Calculated properties

Crystal; Space group; Theory; Remark; Result
Zn₂CuMgO₄; #6; DFT-LDA; -; highest spin moment of any atom 0.464 μB
CsHg2; Fd-3m; revPBE; doubtful; density of electronic states g(E) within roughly 0.4 eV on either side of the Fermi level 0.749 states/eV per atom